Computed values

formula & space group & case & method & result \\
\hline
MgAl$_{2}$O$_{4}$ & No. 160 & -1% biaxial strain in the (0001) plane & LAK & hole eff. mass (directional harmonic avg.) 1.749 m_0; strain energy 3.077 meV per atom; average in-plane stress (σ$_{xx}$ + σ$_{yy}$)/2 (tensile > 0) -4.890 GPa \\
Ga$_{5}$ScN$_{6}$ & No. 146 & on the lattice of Ga5AlN6 & r2SCAN meta-GGA & hole eff. mass (directional harmonic avg.) 0.635 m_0 \\